Simulation summary

## perovskite SrTiO3 with 1 Sc for Ti and 1 F for O in 4 formula units, lowest arrangement found, stress-free, space group P1, pseudocubic axes a ≤ b ≤ c
PBEsol on r2SCAN+rVV10 geometries results
remark: not checked against measurements
mean Born dynamical charge of fluorine in the a direction: -1.20 e
⟨Z*bb⟩ of F: -2.28 e
mean fluorine Born dynamical charge along c: -1.45 e